Computed values

According to GGA-PBEsol, ScZn3InO6 in R3m (at 4 GPa) (remark: without LO-TO splitting) has an ω_max(Γ) of 691 cm-1.
At the GGA-PBEsol level, La4Ga2Al4SnGe in Imm2 (remark: doubtful: the cell and its end members may not have kept one structure) shows a mixing energy relative to La2GaAl2Ge and La2GaAl2Sn in the P-6m2 structure of -1.071 meV/atom.
According to GGA-PBEsol, InAlPSb in Pmm2 has a min. optical phonon freq. at Γ (imag. as negative) of 30.74 cm-1.
At the PBEsol+DMFT level, HfVSi2O7 in C2 shows a maximum PM-phase persistent d-shell moment of 2.945 μ_B and a max. instantaneous d moment of 3.005 μ_B.
According to PET-MAD-S 1.6 (machine-learned potential), CdS in P3121 has a min. optical phonon freq. at Γ (imag. as negative) of 23.87 cm-1.
According to PET-OMAD-S (machine-learned potential), SrCuGa in P63/mmc has a C44 of 21.27 GPa, a VRH Poisson's ratio of 0.339, a longitudinal sound velocity vl (polycrystalline) of 3.429 km s⁻¹, a vt (polycrystal) of 1.691 km s⁻¹ and a θD from elastic constants of 198.0 K.
According to PET-MAD-S 1.6 (machine-learned potential), C54 TiGe2 ((001)-plane biaxial strain: +1%, cell clamped out of plane) has a min. optical phonon freq. at Γ (imag. as negative) of 73.17 cm-1.
According to PET-OMat-S+D3(BJ) (machine-learned potential), CsBeP in P4/nmm has a modulus of rigidity (Hill average) of 19.92 GPa, a VRH-averaged elastic modulus E of 46.98 GPa, a C11 of 84.42 GPa, a C12 of 11.78 GPa, a C13 of 15.12 GPa and a C33 of 19.03 GPa.
At the LDA level, Fe2Ni3Au in P4/mmm (remark: doubtful: it includes the strain energy of another functional's geometry) shows an E_f of 0.07 eV per atom.
At the LC-ωPBE level, Sn4S2SeTe in C2/m shows an average volume per atom of 27.8 Å³ per atom.
At the r²SCAN level, Na2SnSTe2 in P3m1 shows an average volume per atom of 27.8 Å³ per atom.
According to MACE-MPA-0 (machine-learned potential), KBaSrO6I in R3 has a C44 of 15.23 GPa, a VRH Poisson's ratio of 0.307, a longitudinal sound velocity vl (polycrystalline) of 3.992 km s⁻¹, a vt (polycrystal) of 2.106 km s⁻¹ and a θD from elastic constants of 262.7 K.
At the r2SCAN+D3(BJ) level, ZrTiSnS6 in P3m1 shows a directional harmonic mean hole mass ⟨1/mh*⟩⁻¹ of 0.919 m₀.
At the r²SCAN level, WC-type NbN (applied [11-20]–[0001] shear of +2.4%) shows a N(E) within ~0.2 eV of EF of 0.091 states/eV per atom, a strain-induced change in total energy of 4.415 meV/atom and a shear stress component of 5.422 GPa.
According to GGA-PBEsol, FrCs2ScF6 in I4/m has a computed band gap Eg of 6.08 eV.
At the LDA level, SnPbTi2O6 in I4mm (remark: doubtful) shows an average electron effective mass of 0.98 m₀.